Cd₂Zn₂PS₂Br in P2₁ was studied in r2SCANh, where its formation energy per atom equals -0.71 eV atom⁻¹.
RbBa₄Nb₁₁O₂₂ in P4/mmm was studied in r2SCAN meta-GGA, where its cell volume per atom equals 14.2 Å³ per atom.
SrSn₃Nb₈O₂₄ in C2 was studied in G0W0 with the Bethe-Salpeter equation (from r2SCAN), where its calculated optical energy gap from BSE on top of G0W0 equals 3.06 eV and its calculated exciton binding energy Eb accounted for in the optical band gap equals 0.33 eV.
CaFe3Ga2 in P6/mmm was studied in r2SCAN meta-GGA, where its shear modulus μ equals 49 GPa and its tensile modulus equals 125 GPa.
Cd₁₇Al₂Si₆O₃₂ in P-1 was studied in r2SCAN meta-GGA, where its theoretical density equals 5.83 g/cc, its decomposition energy (negative if stable) equals 37 meV/atom and its cohesive energy of the solid equals 4.53 eV atom⁻¹.
Ba2PCl in R-3m was studied in r2SCAN+rVV10, where its theoretical density equals 4.07 g/cc, its decomposition energy (negative if stable) equals -36 meV/atom and its cohesive energy of the solid equals 4.32 eV atom⁻¹. Measurements on it find a density of 4.01 g/cm³ (anti-α-NaFeO2 type).
Within r2SCAN+U, CaMnGeO4 in P21/c is found to have a formation energy per atom of -2.41 eV atom⁻¹.
Rh₃AgSn₂ in C2/m was studied in r2SCAN meta-GGA, where its formation energy per atom equals -0.34 eV atom⁻¹.
A neutral cadmium-site vacancy in Cd₂P₅ in F-43m (cadmium-rich environment) was studied in r2SCAN meta-GGA, where its E_f equals 2.34 eV.
Within LAK, Si₃P₄ in Pmn2₁ is found to have a theoretical density of 2.48 g/cc and a decomposition energy (negative if stable) of 39 meV/atom.
HgPt₃₅S₃₆ in Pmmm was studied in r2SCANh, where its calculated band gap Eg equals 1.28 eV.
Fr₂HgO₂ in I4/mmm was studied in HSE06 hybrid DFT, where its calculated band gap Eg equals 3.13 eV.
Within HSE06 hybrid DFT, CsTaWN₄ in P6₃ is found to have a calculated minimum vertical gap between the valence and conduction bands of 2.70 eV.
Within r2SCAN meta-GGA, the (001) surface plane of WMoO₆ in P-1 is found to have an ionisation energy of 8.02 eV.
Within G0W0@r2SCAN, AgPb2Nb3O10 in Imm2 is found to have a G_0W_0 lifetime τe at E − E_CBM = 15 eV of 0.97 fs.
Within r2SCAN meta-GGA, a neutral O vacancy in Ag2Be3O4 in R-3m is found to have a M_tot(with vacancy) − M_tot(pristine) of 0.00 μB.